Calculated properties

- Co<sub>8</sub>Mo [I4/mmm]: HSE12s density of states within about 0.2 eV of the Fermi level 0.427 states/eV per atom, spin polarisation near the Fermi level -8.25 %, largest spin moment on one atom 2.121 μB